Simulation summary

compound & symmetry & functional & shortest distance from S to its first shell of neighbours [Å] & longest distance from S to its first shell of neighbours [Å] \\
\hline
Li4SiGeS6 & Cm & DFT-HSE06 & 2.069 & 2.536 \\
sulphur (S) & #14 & r2SCAN+D3(BJ) & 1.974 & 2.199 \\
C20H8N2S4 & #4 & rVV10 & 1.738 & 1.746 \\
SnCdSTe & #8 & DFT-PBEsol & 2.689 & 3.034 \\
TiBaS4 & #15 & DFT-r2SCAN & 2.066 & 2.232 \\
La2YIn3S6 & C2/m & DFT-HSE06 & 2.755 & 3.352 \\
Zr3HfS3Se5 & #8 & HSE06+D3 & 2.536 & 2.568 \\
Nb3WS7Te & #6 & r2SCAN+rVV10 & 2.397 & 2.493 \\